Computed values

Si substituting for Ti at the metastable form of the coincidence interface of C54 TiSi2(001) with N-terminated TiN(111), one antisite atom per 1.38 nm², matched at 7:19 surface cells, rotated by 4.2°, TiN strained by -3.1% and -3.6%, with a the shortest axis and c the longest by RPBE (remark: the same calculation in r2SCAN missed its lab check; an idealized interface, with no sites tried inside the TiN; the clean interface may be only metastable; the fracture surfaces are metastable; the host has moments that may be an artifact; the conductor would break within itself first) => Rice–Wang ΔW_sep per antisite atom, antisite on the TiN fracture surface (negative = embrittling) -3.90 eV
Ni_Si substitutional defect at the Σ5 (310)[001] symmetric tilt GB in NiSi2 (fluorite), one antisite atom per 0.92 nm² by DFT-PBEsol (remark: not checked against measurements; the fracture surfaces are metastable; the cut leaves faces that lie above the crystal's plain ones) => Rice-Wang change in work of separation per antisite atom, with the antisite atom at its most stable site on either fracture surface (negative = embrittling) -0.15 eV
substitutional Sc on the Al site at the Al3Sc(111)/Ti(0001) coincidence interface, one antisite atom per 0.87 nm², matched at 1:4 surface cells, rotated by 0°, Ti strained by -1.6% and -1.6% by RPBE (remark: the same calculation in r2SCAN missed its lab check; an idealized interface, with no sites tried inside the Ti; the conductor would break within itself first) => Rice–Wang ΔW_sep per antisite atom, antisite on the Al3Sc fracture surface (negative = embrittling) -0.34 eV
Si substituting for Ni at the coincidence interface of Pnma NiSi(010) with Ta-terminated WC-type TaN(0001), one antisite atom per 1.42 nm², matched at 5:19 surface cells, rotated by 7.4°, TaN strained by 3.5% and -3% by DFT (r2SCAN) (remark: this method missed its lab check; an idealized interface, with no sites tried inside the TaN; a lower, rearranged form on a fracture surface isn't counted; the host has moments that may be an artifact; the conductor would break within itself first) => Rice–Wang ΔW_sep per antisite atom, antisite on the NiSi fracture surface (negative = embrittling) -0.43 eV, change in W_sep per unit area, antisite on the NiSi side after fracture -0.05 J/m²
Si substituting for Co at the coincidence interface of B20 CoSi(001) with bcc Ta(110), one antisite atom per 1.15 nm², matched at 6:15 surface cells, rotated by 1°, Ta strained by 2.7% and -3.2% by RPBE (remark: the same calculation in r2SCAN missed its lab check; an idealized interface, with no sites tried inside the Ta; the interface was relaxed in a higher electronic state; the host has moments that may be an artifact; the conductor would break within itself first) => Rice-Wang change in the work of separation per antisite atom, antisite on the Ta fracture surface (negative if embrittling) -0.17 eV
Mo substituting for Si at the coincidence interface of tetragonal MoSi2(110) with β-Si3N4(0001), one antisite atom per 0.53 nm², matched at 3:1 surface cells, rotated by 29.9°, Si3N4 strained by 3.1% and 2.8% by DFT (r2SCAN) (remark: this method missed its lab check; an idealized interface, with no sites tried inside the Si3N4; the fracture surfaces are metastable; includes a transfer of charge that parted faces wouldn't have) => Rice–Wang ΔW_sep per antisite atom, antisite on the Si3N4 fracture surface (negative = embrittling) 2.10 eV, change in W_sep per unit area, antisite on the Si3N4 side after fracture 0.63 J/m²
Cu_Al at the metastable Σ5 (310)[001] STGB in θ-CuAl2, one antisite atom per 0.91 nm² by DFT (r2SCAN) (remark: not checked against measurements) => Rice-Wang change in work of separation per antisite atom, with the antisite atom at its most stable site on either fracture surface (negative = embrittling) 0.34 eV, work-of-separation change per unit area with the antisite atom at its lowest-energy site on either fracture surface 0.06 J/m², antisite free-surface segregation energy, preferred site on either fracture surface vs bulk CuAl2 substitutional site (negative if favourable) -0.41 eV
Co substituting for Si at the coincidence interface of B20 CoSi(001) with N-terminated TiN(111), one antisite atom per 1.15 nm², matched at 6:15 surface cells, rotated by 0°, TiN strained by 1.5% and -2.4% by RPBE (remark: the same calculation in r2SCAN missed its lab check; an idealized interface, with no sites tried inside the TiN; the host has moments that may be an artifact; the interface was relaxed in a higher electronic state) => Rice–Wang ΔW_sep per antisite atom, antisite on the TiN fracture surface (negative = embrittling) 1.02 eV
Si substituting for Co at the coincidence interface of Si-terminated CoSi2(111) with Ta-terminated WC-type TaN(0001), one antisite atom per 0.86 nm², matched at 7:12 surface cells, rotated by 10.9°, TaN strained by -2.2% and -2.2% by DFT-PBEsol (remark: the same calculation in r2SCAN missed its lab check; an idealized interface, with no sites tried inside the TaN; the conductor would break within itself first) => Rice–Wang ΔW_sep per antisite atom, antisite on the TaN fracture surface (negative = embrittling) 0.27 eV
Si on the W site at the (112)[1-10] symmetric tilt grain boundary in C11b WSi2, one antisite atom per 0.82 nm² by DFT (r2SCAN) (remark: not checked against measurements) => Rice-Wang change in work of separation per antisite atom, with the antisite atom at its most stable site on either fracture surface (negative = embrittling) -1.57 eV, work-of-separation change per unit area with the antisite atom at its lowest-energy site on either fracture surface -0.31 J/m², antisite free-surface segregation energy, preferred site on either fracture surface vs bulk WSi2 substitutional site (negative if favourable) -4.46 eV
aluminum substituting for ruthenium at the Σ9 (221)[1-10] symmetric tilt grain boundary in CsCl-type RuAl, one antisite atom per 0.80 nm² by DFT (r2SCAN) (remark: not checked against measurements) => Rice-Wang change in work of separation per antisite atom, with the antisite atom at its most stable site on either fracture surface (negative = embrittling) -0.86 eV, work-of-separation change per unit area with the antisite atom at its lowest-energy site on either fracture surface -0.17 J/m², antisite free-surface segregation energy, preferred site on either fracture surface vs bulk RuAl substitutional site (negative if favourable) -1.68 eV
Ti substituting for Si at the coincidence interface of C54 TiSi2(001) with Ru(0001), one antisite atom per 0.79 nm², matched at 1:3 surface cells, rotated by 29.9°, Ru strained by 2% and 1.4%, with a the shortest axis and c the longest by DFT (r2SCAN) (remark: this method missed its lab check; an idealized interface, with no sites tried inside the Ru; the conductor would break within itself first) => Rice-Wang change in the work of separation per antisite atom, antisite on the Ru fracture surface (negative if embrittling) -0.18 eV, change in the work of separation per area (antisite atom on the Ru fracture surface) -0.04 J/m²
Ti substituting for Si at the coincidence interface of C54 TiSi2(001) with Ta-terminated WC-type TaN(0001), one antisite atom per 1.38 nm², matched at 7:19 surface cells, rotated by 4.2°, TaN strained by -1.2% and -1.8%, with a the shortest axis and c the longest by RPBE (remark: the same calculation in r2SCAN missed its lab check; an idealized interface, with no sites tried inside the TaN; the conductor would break within itself first) => Rice–Wang ΔW_sep per antisite atom, antisite on the TiSi2 fracture surface (negative = embrittling) -0.62 eV
substitutional Mo on Si sites at the MoSi2(110)/TaN(0001) interface (tetragonal MoSi2, N-terminated WC-type TaN), one antisite atom per 0.71 nm², matched at 4:9 surface cells, rotated by 0.1°, TaN strained by 2.8% and 2.5% by DFT (r2SCAN) (remark: this method missed its lab check; an idealized interface, with no sites tried inside the TaN; the host has moments that may be an artifact; the fracture surfaces are metastable) => Rice–Wang ΔW_sep per antisite atom, antisite on the TaN fracture surface (negative = embrittling) -0.84 eV, change in W_sep per unit area, antisite on the TaN side after fracture -0.19 J/m²
Al occupying Ru sites at the coincidence-lattice interface of RuAl(110) against Ti-terminated TiN(111), one antisite atom per 1.64 nm², matched at 13:21 surface cells, rotated by 11.3°, TiN strained by 1.7% and -1.2% by DFT-PBEsol (remark: the same calculation in r2SCAN missed its lab check; an idealized interface, with no sites tried inside the TiN; the conductor would break within itself first) => Rice–Wang ΔW_sep per antisite atom, antisite on the TiN fracture surface (negative = embrittling) 0.65 eV
Si on the Ni site at the (111) twin boundary in MnP-type NiSi, one antisite atom per 1.14 nm² by RPBE (remark: not checked against measurements; the cut leaves faces that lie above the crystal's plain ones) => Rice-Wang Δ(2γ_int) per antisite atom, negative if embrittling, for the as-cleaved site of the antisite atom -0.66 eV
Co substituting for Si at the (112)[1-10] Σ3 symmetric tilt grain boundary in fluorite-type CoSi2, one antisite atom per 1.04 nm² by RPBE (remark: not checked against measurements; the fracture surfaces are metastable) => Rice-Wang change in work of separation per antisite atom, with the antisite atom at its most stable site on either fracture surface (negative = embrittling) -0.87 eV
Si substituting for Ti at the (131) twin boundary in C54 TiSi2, one antisite atom per 0.73 nm², with a the shortest axis and c the longest by RPBE (remark: not checked against measurements) => Rice-Wang Δ(2γ_int) per antisite atom, negative if embrittling, for the as-cleaved site of the antisite atom -0.47 eV
substitutional Ru on Al sites at the RuAl(110)/3C-SiC(111) interface (Si-terminated SiC), one antisite atom per 1.64 nm², matched at 13:20 surface cells, rotated by 16.1°, SiC strained by 0.8% and -1.3% by DFT-PBEsol (remark: the same calculation in r2SCAN missed its lab check; an idealized interface, with no sites tried inside the SiC) => Rice–Wang ΔW_sep per antisite atom, antisite on the RuAl fracture surface (negative = embrittling) 0.75 eV
Sc substituting for Al at the metastable form of the coincidence interface of Al3Sc(111) with N-terminated wurtzite AlN(000-1), one antisite atom per 1.16 nm², matched at 4:13 surface cells, rotated by 13.9°, AlN strained by 3.2% and 3.2% by DFT-PBEsol (remark: the same calculation in r2SCAN missed its lab check; an idealized interface, with no sites tried inside the AlN; the clean interface may be only metastable; the fracture surfaces are metastable; a lower, rearranged form isn't counted; the conductor would break within itself first) => Rice–Wang ΔW_sep per antisite atom, antisite on the Al3Sc fracture surface (negative = embrittling) 0.29 eV
Ti substituting for Si at the coincidence interface of C54 TiSi2(001) with Si-terminated 3C-SiC(111), one antisite atom per 0.59 nm², matched at 3:7 surface cells, rotated by 10.7°, SiC strained by 1.6% and 1%, with a the shortest axis and c the longest by RPBE (remark: the same calculation in r2SCAN missed its lab check; an idealized interface, with no sites tried inside the SiC; includes a transfer of charge that parted faces wouldn't have) => Rice–Wang ΔW_sep per antisite atom, antisite on the SiC fracture surface (negative = embrittling) 1.36 eV
NiAl (CsCl prototype), Σ3 (111)[1-10] symmetric tilt grain boundary, Al on Ni site, one antisite atom per 0.57 nm² by DFT-PBEsol (remark: not checked against measurements; a lower, rearranged form isn't counted) => Rice-Wang change in work of separation per antisite atom, with the antisite atom at its most stable site on either fracture surface (negative = embrittling) -1.17 eV
Si substituting for Mo at the coincidence interface of tetragonal MoSi2(110) with Ti-terminated TiN(111), one antisite atom per 0.71 nm², matched at 4:9 surface cells, rotated by 0.1°, TiN strained by 0.9% and 0.6% by RPBE (remark: the same calculation in r2SCAN missed its lab check; an idealized interface, with no sites tried inside the TiN; the conductor would break within itself first) => Rice–Wang ΔW_sep per antisite atom, antisite on the MoSi2 fracture surface (negative = embrittling) -0.44 eV
Si substituting for Ni at the coincidence interface of Si-terminated NiSi2(111) with Si-terminated 3C-SiC(111), one antisite atom per 1.13 nm², matched at 9:13 surface cells, rotated by 13.9°, SiC strained by 2.9% and 2.9% by DFT-PBEsol (remark: the same calculation in r2SCAN missed its lab check; an idealized interface, with no sites tried inside the SiC; the conductor would break within itself first) => Rice–Wang ΔW_sep per antisite atom, antisite on the NiSi2 fracture surface (negative = embrittling) -0.48 eV
RhAl (CsCl prototype), Σ3 (111)[1-10] symmetric tilt grain boundary, Rh on Al site, one antisite atom per 0.61 nm² by DFT-PBEsol (remark: not checked against measurements; the fracture surfaces are metastable) => Rice-Wang change in work of separation per antisite atom, with the antisite atom at its most stable site on either fracture surface (negative = embrittling) -0.55 eV
W substituting for Si at the coincidence interface of tetragonal WSi2(110) with N-terminated TiN(111), one antisite atom per 0.71 nm², matched at 4:9 surface cells, rotated by 0.2°, TiN strained by 1.2% and 0.4% by DFT (r2SCAN) (remark: this method missed its lab check; an idealized interface, with no sites tried inside the TiN) => Rice–Wang ΔW_sep per antisite atom, antisite on the WSi2 fracture surface (negative = embrittling) -0.91 eV, change in W_sep per unit area, antisite on the WSi2 side after fracture -0.21 J/m²
Al substituting for Sc at the coincidence interface of Al3Sc(111) with Ta-terminated WC-type TaN(0001), one antisite atom per 0.87 nm², matched at 1:4 surface cells, rotated by 0°, TaN strained by -1.6% and -1.6% by DFT-PBEsol (remark: the same calculation in r2SCAN missed its lab check; an idealized interface, with no sites tried inside the TaN; the conductor would break within itself first) => Rice–Wang ΔW_sep per antisite atom, antisite on the Al3Sc fracture surface (negative = embrittling) -0.01 eV
substitutional W on Si sites at the WSi2(110)/TaN(0001) interface (tetragonal WSi2, Ta-terminated WC-type TaN), one antisite atom per 0.71 nm², matched at 4:9 surface cells, rotated by 0.2°, TaN strained by 3.1% and 2.3% by RPBE (remark: the same calculation in r2SCAN missed its lab check; an idealized interface, with no sites tried inside the TaN; the conductor would break within itself first) => Rice–Wang ΔW_sep per antisite atom, antisite on the TaN fracture surface (negative = embrittling) 1.97 eV